formula, space group, system, measured, theory, remark, result
cadmium copper zinc oxide (Cd2CuZnO4), "P-42m, No. 111", -, -, DFT (r2SCAN), doubtful: it relaxed to a cell whose proportions differ from the given one's by over 8%, mean atomic volume 12.9 Å^3/atom
AlSb (aluminium antimonide), "P42/mnm, No. 136", -1% uniaxial strain along [110], "unstrained AlSb (phase not stated): smallest direct gap = 2.3 eV (0 K, at zone centre)", hybrid DFT (HSE06), -, calculated lowest direct bandgap 1.453 eV; strain energy per atom 0.543 meV per atom; uniaxial stress σ (positive in tension) -0.542 GPa